First-principles data

| Crystal | Symmetry | Case | Method | Remark | Result |
|---|---|---|---|---|---|
| SnSi<sub>3</sub> | Pmn2<sub>1</sub>, No. 31 | - | LDA | - | mean atomic volume 22.5 Å³ per atom |
| ScGaF<sub>6</sub> | Fm-3m, No. 225 | - | BLYP | - | calculated E<sub>g</sub> (direct) 6.560 eV |
| Rb<sub>2</sub>SF<sub>4</sub>Br<sub>2</sub> | I4/mmm, No. 139 | - | vdW-DF3-opt2 | - | calculated E<sub>g</sub> (direct) 1.216 eV |
| Sc<sub>2</sub>SSe<sub>2</sub> | Immm, No. 71 | - | PBEsol | - | electron effective mass 0.41 m0 |
| V4SnB2Se | P-6m2 | - | PBEsol | - | formation energy from the elements -0.47 eV atom⁻¹ |
| Zr<sub>2</sub>TaNbO<sub>8</sub>F<sub>2</sub> | P2, No. 3 | +2.25% (001) biaxial strain | r²SCAN | without LO-TO splitting | maximum zone-center phonon frequency (no LO-TO splitting) 910 cm-1 |
| CsZn4BiAs2 | P4/mmm | at 2 GPa | HISS+SOC | - | DOS within ~0.2 eV of E<sub>F</sub> 0.037 states/eV per atom |
| silver monohydride | P6<sub>3</sub>/mmc, No. 194 | - | vdW-DF3-opt1 | without LO-TO splitting | maximum zone-center phonon frequency (no LO-TO splitting) 994 cm-1 |
| In<sub>2</sub>Al<sub>4</sub>P<sub>3</sub>As<sub>3</sub> | P3m1, No. 156 | -1% (0001) biaxial strain | PBEsol | - | calculated E<sub>g</sub> (direct) 0.855 eV |
| PtAl | P4/nmm | - | optB86b-vdW | doubtful: it includes the strain energy of another functional's geometry | E − E(P213) 86.22 meV/atom |
| LiCuAl<sub>2</sub>S<sub>4</sub> | I-4, No. 82 | - | MS0 | - | mean atomic volume 18.9 Å³ per atom |
| Ba<sub>2</sub>AuAs | R3m, No. 160 | - | HSE06 | - | calculated VBM–CBM gap 1.14 eV |